Computed values

r2SCAN meta-GGA run on Sr0.629Ba0.371O2 (I4/mmm), random alloy finished: alloy formation energy relative to the end members = 9.9 meV per atom, interaction parameter Ω = 0.128 eV per shared site, mass per unit volume = 5.01 g/cm3, volume expansion relative to Vegard's rule = 2.5 %
r2SCAN meta-GGA run on (Nb0.875Mo0.125)2O5 (C2/c), configurationally random alloy finished: alloy formation energy relative to the end members = 9.4 meV per atom, interaction parameter Ω = 0.302 eV per shared site, net spin magnetic moment per atom = 0.04 μB per atom, mass per unit volume = 5.27 g/cm3, volume expansion relative to Vegard's rule = 0.0 %
r2SCAN meta-GGA run on Zn0.25Mg0.75GeP2 (I-42d), random alloy finished: alloy formation energy relative to the end members = 8.7 meV per atom, interaction parameter Ω = 0.185 eV per shared site, mass per unit volume = 3.26 g/cm3, volume expansion relative to Vegard's rule = 0.0 %
r²SCAN+U run on LuV0.25Mn0.75O3 (Pnma), configurationally random alloy finished: alloy formation energy relative to the end members = 3.3 meV per atom, interaction parameter Ω = 0.088 eV per shared site, net spin magnetic moment per atom = 0.70 μB per atom, mass per unit volume = 8.37 g/cm3, volume expansion relative to Vegard's rule = -0.1 %
r²SCAN+rVV10 run on HgMgTe (88.6% Hg) (F-43m), configurationally random alloy finished: alloy formation energy relative to the end members = 5.2 meV per atom, interaction parameter Ω = 0.103 eV per shared site, mass per unit volume = 7.40 g/cm3, volume expansion relative to Vegard's rule = 0.0 %
r2SCAN meta-GGA run on (Ta0.375V0.625)2O5 (C2/c), configurationally random alloy finished: alloy formation energy relative to the end members = 18.3 meV per atom, interaction parameter Ω = 0.273 eV per shared site, mass per unit volume = 6.07 g/cm3, volume expansion relative to Vegard's rule = 0.7 %
r2SCAN meta-GGA run on (Ga0.75Al0.25)2O3 (C2/m), configurationally random alloy finished: alloy formation energy relative to the end members = 3.9 meV per atom, interaction parameter Ω = 0.052 eV per shared site, mass per unit volume = 5.40 g/cm3, volume expansion relative to Vegard's rule = 0.0 %
r2SCAN meta-GGA run on SrScTbS4 (Pnma), random alloy finished: alloy formation energy relative to the end members = 10.3 meV per atom, interaction parameter Ω = 0.144 eV per shared site, mass per unit volume = 4.28 g/cm3, volume expansion relative to Vegard's rule = 0.2 %
r2SCAN meta-GGA run on Ni2.25Fe0.75Ge (Pm-3m), configurationally random alloy finished: alloy formation energy relative to the end members = 41.6 meV per atom, interaction parameter Ω = 0.296 eV per shared site, net spin magnetic moment per atom = 0.49 μB per atom, mass per unit volume = 9.00 g/cm3, volume expansion relative to Vegard's rule = 0.4 %
r2SCAN meta-GGA run on Au0.5Fe0.5 (Im-3m), configurationally random alloy (remark: The cell didn't keep the structure that is given, since it was strained by 21%, so its values are those of a distorted form) finished: alloy formation energy relative to the end members = 95.3 meV per atom, interaction parameter Ω = 0.381 eV per shared site, net spin magnetic moment per atom = 1.53 μB per atom, mass per unit volume = 13.91 g/cm3, volume expansion relative to Vegard's rule = 13.9 %
r2SCAN meta-GGA run on (La0.625Lu0.375)2O3 (Ia-3), configurationally random alloy finished: alloy formation energy relative to the end members = 41.5 meV per atom, interaction parameter Ω = 0.442 eV per shared site, mass per unit volume = 7.06 g/cm3, volume expansion relative to Vegard's rule = -0.2 %
r2SCAN meta-GGA run on (Gd0.375Bi0.625)2Sn2O7 (Fd-3m), configurationally random alloy (remark: The cell didn't keep the structure that is given, since the atoms of one kind of site moved 0.27 Å together, so its values are those of a distorted form) finished: alloy formation energy relative to the end members = -9.1 meV per atom, interaction parameter Ω = -0.214 eV per shared site, mass per unit volume = 8.10 g/cm3, volume expansion relative to Vegard's rule = 1.2 %
r2SCAN meta-GGA run on La0.238Nd0.762AlO3 (Pm-3m), configurationally random alloy finished: alloy formation energy relative to the end members = -2.5 meV per atom, interaction parameter Ω = -0.069 eV per shared site, mass per unit volume = 6.80 g/cm3, volume expansion relative to Vegard's rule = 0.4 %
r2SCAN meta-GGA run on LuNb0.75Ta0.25O4 (C2/c), configurationally random alloy finished: alloy formation energy relative to the end members = 0.2 meV per atom, interaction parameter Ω = 0.008 eV per shared site, mass per unit volume = 8.26 g/cm3, volume expansion relative to Vegard's rule = 0.0 %
r2SCAN meta-GGA run on Ni3Ge0.5Sn0.5 (Pm-3m), configurationally random alloy finished: alloy formation energy relative to the end members = 13.3 meV per atom, interaction parameter Ω = 0.213 eV per shared site, mass per unit volume = 9.56 g/cm3, volume expansion relative to Vegard's rule = 0.3 %
r2SCAN meta-GGA run on Mg0.875Cr0.125O (Fm-3m), configurationally random alloy finished: alloy formation energy relative to the end members = 19.8 meV per atom, interaction parameter Ω = 0.362 eV per shared site, mass per unit volume = 3.83 g/cm3, volume expansion relative to Vegard's rule = 1.0 %